Simulation summary

single fluorine solute atom on a substitutional site 4.7 Å below the (111) surface of aluminum, fluorine relaxes away from the ideal site by rev-vdW-DF2 → F z-coordinate relative to the top atoms of the clean slab (positive towards vacuum) -3.20 Å, F displacement from the ideal lattice site 1.51 Å, distance from the fluorine atom to its nearest aluminum neighbor 1.97 Å, net charge on fluorine (Bader partitioning) -1.07 e, maximum atomic displacement d$_{max}$ in the host 0.17 Å